| compound | method | remark | log10(k_f/s⁻¹) at 200 °C | log10(k_f/s⁻¹) at 300 °C | log10(k_f/s⁻¹) at 400 °C | log10 of the reverse rate constant in s⁻¹ at 300 °C |
|---|---|---|---|---|---|---|
| scission of a ring bond in cyclo[CCHCH(O)CHCHCH]*, yielding CHCCHCHCHCHO*, on Ru(0001) | harmonic transition-state theory on rev-vdW-DF2 | this method missed its lab check on barriers | 5.3 | 6.8 | 7.8 | -0.3 |